{"formula": "Fe3C-type Pt3Si", "case": "(001) surface, 13.8 Å film", "xc": "HSE06 hybrid DFT", "electronic density of states near the Fermi level (within about 0.2 eV) [states/eV per atom]": 0.300}